We ran r2SCAN+D3(BJ) on a sheet of SnSe2 in R-3m (2 layers) and found that its valence band maximum below the vacuum level is 6.31 eV.

When a (010)-oriented N2OZr2 surface in #12 (8.5 Å thick film) is calculated with DFT-PBEsol, the valence band maximum below the vacuum level is 4.59 eV.

We ran MS-B86bl on a (010)-oriented AlGa3InP5 surface in #8 (5.9 Å thick film) and found that its valence band maximum below the vacuum level is 5.49 eV.

We ran PBEsol+SOC on a (010)-oriented CuMnSrTe3 surface in #11 (4.1 Å thick film) and found that its valence band maximum below the vacuum level is 4.87 eV.

We ran HISS on a (11-20)-oriented Ge3SeSn2Te4 surface in #160 (8.7 Å thick film) and found that its valence band maximum below the vacuum level is 5.21 eV.

When a (11-20)-oriented Cs3F6Ga surface in #148 (10.1 Å thick film) is calculated with DFT-PBEsol (remark: doubtful: the cells may differ in a second way, such as a distortion that only some of them made, so their differences needn't come from the stated change), the valence band maximum below the vacuum level is 7.26 eV.

When the (11-20) surface of GaAl3As2Sb2 in P3m1 (4.2 Å film) is calculated with DFT-HSE06, the valence band maximum below the vacuum level is 5.86 eV.

We ran DFT (LDA) on a sheet of CF2Sc2 and found that its valence band maximum below the vacuum level is 5.27 eV.